## N$_{2}$SeZr$_{2}$ in P6$_{3}$/mmc, #194
r²SCAN + spin-orbit coupling results
remark: The undoped crystal's own electrons and holes change the coefficient by 10 μV/K or more up to 10¹⁸ per cm³ at 600 K and up to 10¹⁹ at 900 K, and the second set's often at heavier doping and lower temperature too. Those values hang on the gap, and on giving electrons and holes the same relaxation time. r2SCAN usually makes a gap too narrow. HSE06 gives these bands a gap of 1.13 eV
equilibrium electron-hole pair density of the undoped crystal at 300 K: 3.8e+13 cm^-3
equilibrium electron-hole pair density of the undoped crystal at 600 K: 7e+16 cm^-3
equilibrium electron-hole pair density of the undoped crystal at 900 K: 1.2e+18 cm^-3

## InPSe3S in P1
r²SCAN + spin-orbit coupling results
equilibrium electron-hole pair density of the undoped crystal at 900 K: 6e+14 cm^-3

## Mg2Sn2As3P in C2
HSE06 + spin-orbit coupling results
equilibrium electron-hole pair density of the undoped crystal at 900 K: 2.1e+15 cm^-3

## CdHg$_{2}$Se$_{3}$ in Cc, #9
r²SCAN + spin-orbit coupling results
remark: The undoped crystal's own electrons and holes change the coefficient by 10 μV/K or more up to 10¹⁹ per cm³ at 300 K, up to 10²⁰ at 600 K and up to 10²⁰ at 900 K, and the second set's often at heavier doping and lower temperature too. Those values, of which some even have their sign reversed, hang on the gap, and on giving electrons and holes the same relaxation time. r2SCAN can close a real gap
equilibrium electron-hole pair density of the undoped crystal at 300 K: 1.1e+18 cm^-3
equilibrium electron-hole pair density of the undoped crystal at 600 K: 4.1e+18 cm^-3
equilibrium electron-hole pair density of the undoped crystal at 900 K: 9.7e+18 cm^-3

## Nb$_{2}$Se$_{9}$ in P$\bar{1}$, #2
HSE06 + spin-orbit coupling results
equilibrium electron-hole pair density of the undoped crystal at 900 K: 6.3e+16 cm^-3

## Cd$_{2}$OSe in I$\bar{4}$2d, #122
HSE06 + spin-orbit coupling results
equilibrium electron-hole pair density of the undoped crystal at 600 K: 1.1e+16 cm^-3
equilibrium electron-hole pair density of the undoped crystal at 900 K: 3.1e+17 cm^-3

## BeLiSb in P6$_{3}$mc, #186
HSE06 + spin-orbit coupling results
equilibrium electron-hole pair density of the undoped crystal at 600 K: 8.7e+14 cm^-3
equilibrium electron-hole pair density of the undoped crystal at 900 K: 6.8e+16 cm^-3

## tantalum tetratelluride (TaTe$_{4}$) in P4/mcc, #124
r²SCAN + spin-orbit coupling results
remark: The undoped crystal's own electrons and holes change the coefficient by 10 μV/K or more up to 10²¹ per cm³ at 300 K, up to 10²¹ at 600 K and up to 10²¹ at 900 K, and the second set's often at heavier doping and lower temperature too. Those values, of which some even have their sign reversed, hang on the overlap, and on giving electrons and holes the same relaxation time. r2SCAN can close a real gap. HSE06 gives these bands no gap
equilibrium electron-hole pair density of the undoped crystal at 300 K: 1.1e+21 cm^-3
equilibrium electron-hole pair density of the undoped crystal at 600 K: 1.2e+21 cm^-3
equilibrium electron-hole pair density of the undoped crystal at 900 K: 1.2e+21 cm^-3

## 1T-titanium disulfide
HSE06 + spin-orbit coupling results
equilibrium electron-hole pair density of the undoped crystal at 300 K: 3.8e+14 cm^-3
equilibrium electron-hole pair density of the undoped crystal at 600 K: 3.4e+17 cm^-3
equilibrium electron-hole pair density of the undoped crystal at 900 K: 4.9e+18 cm^-3

## Ag$_{3}$CsSe$_{2}$ in C2/m, #12
r²SCAN + spin-orbit coupling results
remark: The undoped crystal's own electrons and holes change the coefficient by 10 μV/K or more up to 10¹⁸ per cm³ at 600 K and up to 10¹⁹ at 900 K, and the second set's often at heavier doping and lower temperature too. Those values, of which some even have their sign reversed, hang on the gap, and on giving electrons and holes the same relaxation time. r2SCAN usually makes a gap too narrow. HSE06 gives these bands a gap of 0.94 eV
equilibrium electron-hole pair density of the undoped crystal at 300 K: 8.1e+14 cm^-3
equilibrium electron-hole pair density of the undoped crystal at 600 K: 3.1e+17 cm^-3
equilibrium electron-hole pair density of the undoped crystal at 900 K: 3e+18 cm^-3

## As$_{4}$HfNi$_{4}$Ti$_{2}$ in Pm, #6
HSE06 + spin-orbit coupling results
equilibrium electron-hole pair density of the undoped crystal at 300 K: 2.5e+20 cm^-3
equilibrium electron-hole pair density of the undoped crystal at 600 K: 3.3e+20 cm^-3
equilibrium electron-hole pair density of the undoped crystal at 900 K: 4.8e+20 cm^-3

## Au$_{3}$NbSe$_{2}$Te$_{2}$ in Cmm2, #35
r²SCAN + spin-orbit coupling results
remark: The undoped crystal's own electrons and holes change the coefficient by 10 μV/K or more up to 10¹⁸ per cm³ at 900 K, and the second set's often at heavier doping and lower temperature too. Those values hang on the gap, and on giving electrons and holes the same relaxation time. r2SCAN usually makes a gap too narrow. HSE06 gives these bands a gap of 1.46 eV
equilibrium electron-hole pair density of the undoped crystal at 600 K: 2.3e+15 cm^-3
equilibrium electron-hole pair density of the undoped crystal at 900 K: 1.9e+17 cm^-3

## cobalt phosphosulfide (CoPS) in Pbca, #61
r²SCAN + spin-orbit coupling results
remark: The undoped crystal's own electrons and holes change the coefficient by 10 μV/K or more up to 10¹⁸ per cm³ at 900 K, and the second set's often at heavier doping and lower temperature too. Those values hang on the gap, and on giving electrons and holes the same relaxation time. r2SCAN usually makes a gap too narrow. HSE06 gives these bands a gap of 1.88 eV
equilibrium electron-hole pair density of the undoped crystal at 600 K: 1.8e+15 cm^-3
equilibrium electron-hole pair density of the undoped crystal at 900 K: 2.3e+17 cm^-3

## AsKSn in P6$_{3}$mc, #186
HSE06 + spin-orbit coupling results
equilibrium electron-hole pair density of the undoped crystal at 600 K: 3e+15 cm^-3
equilibrium electron-hole pair density of the undoped crystal at 900 K: 1.3e+17 cm^-3

## Ag$_{2}$AlInTe$_{4}$ in I$\bar{4}$, #82
HSE06 + spin-orbit coupling results
equilibrium electron-hole pair density of the undoped crystal at 900 K: 5.3e+15 cm^-3

## AlIn$_{7}$Sb$_{8}$ in F$\bar{4}$3m, #216
HSE06 + spin-orbit coupling results
equilibrium electron-hole pair density of the undoped crystal at 300 K: 7e+14 cm^-3
equilibrium electron-hole pair density of the undoped crystal at 600 K: 9e+16 cm^-3
equilibrium electron-hole pair density of the undoped crystal at 900 K: 6.4e+17 cm^-3